Computed values

crystal & symmetry & system & method & remark & specific surface energy [J m-2] \\
\hline
Eu$_{2}$PBr (10$\bar{1}$0) & R$\bar{3}$m, rhombohedral & film 3.6 angstroms in thickness & PET-OMat-S (machine-learned potential) & - & 0.73 \\
copper germanium telluride (Cu$_{2}$GeTe$_{3}$) & Imm2, orthorhombic & (010) surface plane, film 12.6 angstroms in thickness & HSE06 & doubtful: it includes the strain energy of another functional's geometry & 0.25 \\
HfTi2C2N & P3m1 & (11-20) surface, 9.3 Å film & HSE03+SOC & doubtful: it includes the strain energy of another functional's geometry & 3.59 \\
MgLaIrGe2 & I-4m2 & (100) surface, 10.4 Å film & PBEsol & - & 1.39 \\
HfCu$_{2}$Si$_{2}$ (100) & I4/mmm, tetragonal & film 3.7 angstroms in thickness & HSE06 & doubtful: it includes the strain energy of another functional's geometry & 1.84 \\
Ag2HgGeSe4 & I-42m & (100) surface, 5.9 Å film & vdW-DF-C09 & doubtful: it includes the strain energy of another functional's geometry & 0.60 \\
calcium nitride chloride (Ca$_{2}$NCl) & P6$_{3}$/mmc, hexagonal & (11$\bar{2}$0) surface plane, film 5.4 angstroms in thickness & PBEsol & - & 1.03 \\
NbNi & P4/mmm & (110) surface, 7.6 Å film & HISS+SOC & doubtful: it includes the strain energy of another functional's geometry & 2.48 \\
TiRuCoGe (110) & F$\bar{4}$3m, cubic & film 8.4 angstroms in thickness & PBEsol & - & 1.87 \\
MgTaRu2 & Fm-3m & (110) surface, 8.8 Å film & LDA & doubtful: it includes the strain energy of another functional's geometry & 2.56 \\
Ba$_{2}$AgCu (010) & P2$_{1}$/m, monoclinic & film 4.6 angstroms in thickness & PBEsol & - & 0.50 \\
ordered Hg$_{0.8}$Zn$_{0.2}$Se$_{0.4}$Te$_{0.6}$ (100) & Imm2, orthorhombic & film 4.4 angstroms in thickness & PET-MAD-S 1.6 (machine-learned potential) & - & 0.18 \\